{"formula": "clean (-111)-oriented monoclinic HfO2 surface", "case": "surface O atom (bonded to 2 Hf, and to Br of the adsorbate; 0.1 Å above the adsorbate-free surface's top heavy atom) beside reacted Br2 (split into Br (on Hf) and Br (on O)), θ = 0.76 nm⁻²", "xc": "r²SCAN on r²SCAN+rVV10 geometries", "remark": "other products may be lower; less sure, as electrons probably drifted into a level that the hole pulls down", "Bader charge of O with the core hole (hole charge included) [e]": -0.65}
{"formula": "clean Cu(100) surface", "case": "O atom (in OH; bonded to H, and to 4 Cu of the surface; one of 2 alike) of reacted H2O2 (split into 2 × OH (on Cu)), θ = 0.99 nm⁻²", "xc": "r²SCAN on r²SCAN+rVV10 geometries", "remark": "other products may be lower", "Bader charge on O in the ground state [e]": -1.26, "Bader charge of O with the core hole (hole charge included) [e]": -0.88, "change in adsorbate Bader electron population from the ground state to the core-hole state (overestimates electron transfer)": 0.48}
{"formula": "Si(111):Cl with a single Cl on every topmost Si atom", "case": "O atom (in O2Ru; bonded to Ru, and to Si of the surface) of reacted RuO4 (split into ClO2Ru (with Cl from the slab, on Si) and 2 × O (on Si)), θ = 0.87 nm⁻²", "xc": "r²SCAN on r²SCAN+rVV10 geometries", "remark": "other products may be lower; less sure, as electrons probably drifted into a level that the hole pulls down", "Bader charge of O with the core hole (hole charge included) [e]": -0.82, "change in adsorbate Bader electron population from the ground state to the core-hole state (overestimates electron transfer)": 0.38}
{"formula": "hydroxylated (-111) surface of monoclinic ZrO2 with 4.5 bridging OH groups per nm²", "case": "surface O atom (bonded to 3 Zr, and to Zr of the adsorbate; 0.8 Å below the adsorbate-free surface's top heavy atom) beside intact adsorbed Zr(NEtMe)4, θ = 0.75 nm⁻²", "xc": "r²SCAN on r²SCAN+rVV10 geometries", "remark": "a bond of the surface opens", "Bader charge on O in the ground state [e]": -1.36, "Bader charge of O with the core hole (hole charge included) [e]": -0.84}
{"formula": "amorphous Si3N4 slab with 4.3 F/nm² and 4.3 NH/nm² on its surface", "case": "O atom (bonded to H and C, and to Si of the surface; donating an H bond to N) of intact adsorbed EtOH, θ = 0.86 nm⁻²", "xc": "r²SCAN on r²SCAN+rVV10 geometries", "remark": "one small patch, and a learned potential made the glass; the surface is metastable, as it has a lower form", "Bader charge on O in the ground state [e]": -1.30, "Bader charge of O with the core hole (hole charge included) [e]": -0.80, "change in adsorbate Bader electron population from the ground state to the core-hole state (overestimates electron transfer)": 0.19}
{"formula": "ZnO(0001) (wurtzite, hydroxylated, 5.6 bridging OH/nm²)", "case": "O atom (bonded to H and C, and to Zn of the surface; donating an H bond to O) of intact adsorbed HCOOH, θ = 0.92 nm⁻²", "xc": "r²SCAN on r²SCAN+rVV10 geometries", "remark": "the slab has an unscreened polarization field; at best metastable, as a reacted form is lower; a bond of the surface opens", "Bader charge on O in the ground state [e]": -1.21, "Bader charge of O with the core hole (hole charge included) [e]": -0.75, "change in adsorbate Bader electron population from the ground state to the core-hole state (overestimates electron transfer)": 0.33}
{"formula": "OH-terminated α-Al2O3(0001) with terminal and bridging OH densities of 5.1 and 5.1 nm⁻², respectively", "case": "surface O atom (bonded to 2 H and Al; donating an H bond to O; 0.2 Å below the adsorbate-free surface's top heavy atom) beside intact adsorbed HfCl4, θ = 0.73 nm⁻²", "xc": "r²SCAN on r²SCAN+rVV10 geometries", "remark": "a bond of the surface opens", "Bader charge on O in the ground state [e]": -1.43, "Bader charge of O with the core hole (hole charge included) [e]": -0.90}
{"formula": "HfZrO4", "sg": "Pc", "case": "Al on Hf's site next to F on O's site, polar orthorhombic phase, Hf and Zr in alternate (001) planes, charge -2, on the O site with 2 Hf at 2.04 to 2.13 Å and 1 Zr at 2.17 Å", "xc": "r2SCAN", "net Bader charge of one oxygen atom located 3.6 Å from the centre of the defect [e]": -1.35, "net Bader charge of one zirconium atom located 3.7 Å from the centre of the defect [e]": 2.64, "net Bader charge of one oxygen atom located 3.7 Å from the centre of the defect [e]": -1.34, "net Bader charge of one hafnium atom located 3.8 Å from the centre of the defect [e]": 2.65, "net Bader charge of one hafnium atom located 5.6 Å from the centre of the defect [e]": 2.35}
{"formula": "bixbyite In2O3", "sg": "Ia-3, No. 206", "case": "defect pair of molybdenum substituting for indium and aluminum substituting for indium, charge state +3, on the In site with 6 O neighbors at 2.18 Å and the In site with 6 O neighbors at 2.13–2.23 Å", "xc": "r2SCAN", "net Bader charge of one oxygen atom located 3.9 Å from the centre of the defect [e]": -1.26, "net Bader charge of one indium atom located 4.0 Å from the centre of the defect [e]": 1.93, "net Bader charge of one indium atom located 4.4 Å from the centre of the defect [e]": 1.93, "net Bader charge of one indium atom located 4.6 Å from the centre of the defect [e]": 1.93}
{"formula": "beta-Ga2O3", "sg": "C2/m", "case": "Ca on Ga's site next to a vacancy of O, charge -1, on the O site with 3 Ga at 1.84 to 1.94 Å and the Ga site with 6 O at 1.94 to 2.07 Å, atom: O with 2 Ga at 1.80 to 1.90 Å and 1 Ca at 2.20 Å, 2.2 Å from the defect", "xc": "r2SCAN", "remark": "the vacancy's electrons may be shared out unevenly", "ground-state Bader charge of O [e]": -1.32, "defect-induced change in the Bader charge on oxygen [e]": -0.02}
{"formula": "orthorhombic Hf0.5Zr0.5O2 sandwiched between two TiN(111) electrodes with 5.6 extra O/nm²", "case": "O atom (bonded to 2 Hf at 2.13 to 2.22 Å and 2 Zr at 2.17 to 2.20 Å; 2.3 Å from the defect's centre; 4.2 Å into the orthorhombic Hf0.5Zr0.5O2 from the electrode's outer plane that the polarization points towards) at an O vacancy (3.9 Å into the orthorhombic Hf0.5Zr0.5O2 from the electrode's outer plane that the polarization points towards) in a stack", "xc": "r2SCAN", "remark": "one small model of the interface; the oxide has a head-to-head domain wall", "Bader charge on O in the ground state [e]": -1.41}
{"formula": "clean In0.5Ga0.5As(110) slab", "case": "O atom (bonded to 2 O) of intact adsorbed O3, θ = 0.69 nm⁻²", "xc": "r²SCAN on r²SCAN+rVV10 geometries", "remark": "the alloy is an ordered stand-in; at best metastable, as a reacted form is lower", "Bader charge on O in the ground state [e]": -0.12}
{"formula": "bare GaN(10-10)", "case": "O atom (bonded to H and O, and to Ga of the surface) of intact adsorbed H2O2, coverage 1.01 per nm²", "xc": "r²SCAN on r²SCAN+rVV10 geometries", "remark": "at best metastable, as a reacted form is lower; less sure, as electrons probably drifted into a level that the hole pulls down", "Bader charge of O with the core hole (hole charge included) [e]": -0.51, "change in adsorbate Bader electron population from the ground state to the core-hole state (overestimates electron transfer)": 0.46}
{"formula": "hydroxylated (0001) slab of hexagonal La2O3 (OH coverage: 10.0 nm⁻²)", "case": "O atom (in C3H8AlO2; bonded to H and Al; accepting an H bond from O) of the adsorbed product of the step O-AlMe(OiPr)* + H2O → O-Al(OH)(OiPr)* + CH4 (earlier: AlMe2(OiPr) monomer binds at O-H and loses Me as CH4), θ = 0.83 nm⁻²", "xc": "r²SCAN on r²SCAN+rVV10 geometries", "remark": "one of several forms of this termination; the surface is metastable, as it has a lower form; the product may have lower forms; a little less sure, as it converged slowly", "Bader charge of O with the core hole (hole charge included) [e]": -0.85, "change in adsorbate Bader electron population from the ground state to the core-hole state (overestimates electron transfer)": 0.13}
{"formula": "α-cristobalite SiO2(101) with 4.9 single silanols per nm²", "case": "O atom (in C3H9O4Si; bonded to O and Si; accepting an H bond from O) of the adsorbed product of the step O-SiHMe(OEt)* + O3 → O-SiMe(OEt)(OOOH)* (earlier: SiHMe(OEt)2 binds at O-H and loses OEt as EtOH), coverage 0.61 per nm²", "xc": "r²SCAN on r²SCAN+rVV10 geometries", "remark": "the product may have lower forms; less sure, as electrons probably drifted into a level that the hole pulls down", "Bader charge of O with the core hole (hole charge included) [e]": -0.51, "change in adsorbate Bader electron population from the ground state to the core-hole state (overestimates electron transfer)": 0.13}